Simulation summary

compound  case  theory  remark  300 K lattice thermal conductivity at a defect density of 1E17 cm-3 [W m⁻¹ K⁻¹]  lattice thermal conductivity at 300 K for a defect concentration of 1 × 10¹⁸ cm⁻³ [W m⁻¹ K⁻¹]  phonon thermal conductivity at 300 K and a defect density of 1 × 10¹⁹ cm⁻³ [W m⁻¹ K⁻¹]  lattice thermal conductivity at 300 K for a defect concentration of 1 × 10²⁰ cm⁻³ [W m⁻¹ K⁻¹]  300 K lattice thermal conductivity at a defect density of 1E21 cm-3 [W m⁻¹ K⁻¹]
c-boron nitride  Ta<sub>B</sub>, +2 charge state, excluding phonon scattering by free carriers  PBEsol (partly with r2SCAN force constants) + T-matrix and Boltzmann transport  the same calculation in r2SCAN missed its lab check on dopants that give free carriers; the defect's scattering is probably a little low; from a small supercell, whose images affect the defect strongly  859  823  630  248  50.7